Calculated properties

crystal & theory & density of states within about 0.2 eV of the Fermi level [states/eV per atom] \\
\hline
anti-CdI2-type tantalum hemicarbide & v2-sregTM & 0.243 \\